DFT results

| formula | symmetry | case | functional | net magnetic moment μ [μB per atom] |
|---|---|---|---|---|
| MgMnC2O6 | R-3, No. 148 | -1.5% biaxial strain in the (10-10) plane, other dimensions held | DFT-PBEsol | 0.50 |
| BaMoAsO6 | P312 | - | MGGAC | 0.11 |